Computed values

Calculations on YTaGe (I4/mmm) with DFT-PBEsol yield a mean density of states in a window of roughly ±0.2 eV centred on E$_F$ of 1.027 states/eV per atom.